Computed values

Crystal & Space group & Case & Functional & Remark & Result \\
\hline
cubic yttrium sesquioxide & - & Hf on the Y site neighboring N on the O site, lowest formation energy configuration for each q & r2SCAN & its two charges lie on unlike sites or axes; not checked against measurements & ε(0/-1) − E$_v$ 4.65 eV; pressure dependence of the (0/-1) level above E$_V$, d(E$_T$ − E$_V$)/dP 22 meV/GPa; shift per unit pressure of the (0/-1) trap depth measured from the conduction band edge, E$_C$ − E$_T$ 5 meV/GPa \\
wurtzite ZnO & P63mc & As on O's site, net spin 0 μB at charge +3 and 1 μB at charge +2 & HSE06 & it has rearranged away from the named sites; the same atoms are lower as another defect; one charge is never the lowest (negative U) & ε(+3/+2) − E$_v$ 1.29 eV; E$_c$ − ε(+3/+2) 1.26 eV \\
monoclinic gallium sesquioxide & - & Be on the Ga site neighboring Ca on the Ga site, lowest formation energy configuration for each q & r2SCAN & not checked against measurements & ε(0/-1) − E$_v$ 0.45 eV; pressure dependence of the (0/-1) level above E$_V$, d(E$_T$ − E$_V$)/dP -15 meV/GPa; shift per unit pressure of the (0/-1) trap depth measured from the conduction band edge, E$_C$ − E$_T$ 60 meV/GPa \\
α-quartz GeO2 & P3121 & Hf on Ge's site next to a vacancy of Ge, in its lowest form at each charge & DD-r²SCAN & not checked against measurements & ε(0/-1) − E$_v$ 3.89 eV \\
freestanding 1T-HfSe$_2$ monolayer with one Pt adatom & - & - & rev-vdW-DF2 & depends on the cell's size; such values missed their lab check & ε(-1/-2) − E$_v$ 0.99 eV; E$_c$ − ε(-1/-2) -0.42 eV; ε(-1/-2) vs. vacuum -4.70 eV \\
normal spinel magnesium aluminium oxide & - & Bi on the Mg site & G₀W₀@r²SCAN + r²SCAN relaxation energies & spin-orbit coupling matters here, and is left out; the host's gap may be too narrow; not converged with the cell's size; not checked against measurements & ε(+2/+1) − E$_v$ 2.18 eV; ε(+1/0) − E$_v$ 6.70 eV; ε(0/-1) − E$_v$ 7.34 eV \\
corundum (aluminum(III) oxide) & - & Zn on the Al site, μ$_{tot}$(q = +1) = 2 μB, μ$_{tot}$(q = 0) = 1 μB & r2SCAN & this method missed its lab check & ε(+1/0) − E$_v$ 0.24 eV; E$_c$ − ε(+1/0) 6.91 eV \\
Aurivillius-phase SrBi2Ta2O9 & Cmc21 & interstitial Ar & HSE06 & the carriers may be the host's own; a lower state may be missing; the guest may have taken a host atom's site; the host's gap is unsure; this method missed its lab check & ε(+2/0) − E$_v$ 1.81 eV; E$_c$ − ε(+2/0) 1.95 eV \\
ordered Hf$_{0.5}$Zr$_{0.5}$O$_2$ & Pc & N on the O site neighboring N on the O site, alloy with ordered site occupancies, energetically preferred defect structure taken separately for each charge & HSE06 & the spin is unsure; its two charges lie on unlike sites or axes; not checked against measurements & ε(+2/+1) − E$_v$ 2.33 eV; pressure dependence of the (+2/+1) level above E$_V$, d(E$_T$ − E$_V$)/dP -14 meV/GPa; shift per unit pressure of the (+2/+1) trap depth measured from the conduction band edge, E$_C$ − E$_T$ 25 meV/GPa \\
an extra Ir atom in amorphous La2O3 & - & mean over cells' lowest sites & HSE06 on r²SCAN geometries & not checked against measurements; a learned potential made the glass & ε(+3/+2) − E$_v$ 1.92 eV; ε(+2/+1) − E$_v$ 2.51 eV \\
Al8SbAs7 & F-43m & Be on Al's site, an ordered alloy, on the 16e site with 3 As + 1 Sb neighbours at a mean 2.49 Å & DD-RSH-CAM & may be too deep; this method missed its lab check & ε(0/-1) − E$_v$ 0.34 eV; E$_c$ − ε(0/-1) 1.45 eV \\
Co atom inserted into amorphous GeO$_2$ & - & averaged over the lowest-energy site in each cell & HSE06 on r²SCAN geometries & not checked against measurements; a learned potential made the glass; inside a band & ε(+3/+2) − E$_v$ -0.16 eV \\
Zn4SeS3 & P-43m & Sn on Se's site, an ordered alloy & HSE06 & the host's gap may be too narrow & ε(-1/-2) − E$_v$ 2.73 eV; E$_c$ − ε(-1/-2) 0.30 eV \\
zinc-blende gallium monoarsenide & F-43m & Sn on the Ga site neighboring a missing Ga atom, lowest formation energy configuration for each q & r2SCAN & - & ε(-1/-2) − E$_v$ 0.34 eV; pressure dependence of the (-1/-2) level above E$_V$, d(E$_T$ − E$_V$)/dP -1 meV/GPa; shift per unit pressure of the (-1/-2) trap depth measured from the conduction band edge, E$_C$ − E$_T$ 111 meV/GPa \\
ordered AlSb$_{0.5}$As$_{0.5}$ & P-4m2 & Bi on the Al site, chemically ordered alloy & r²SCAN+rVV10 with HSE06 band edges & spin-orbit coupling matters here, and is left out; a charge may not be stable & ε(+2/+1) − E$_v$ 0.13 eV; E$_c$ − ε(+2/+1) 1.21 eV \\
B-diniobium pentoxide & C2/c & Hf on the Nb site & HSE06 & spin-orbit coupling matters here, and is left out; less sure for a partly filled d or f shell; the host's gap is unsure & ε(+1/-1) − E$_v$ 1.09 eV; E$_c$ − ε(+1/-1) 2.99 eV \\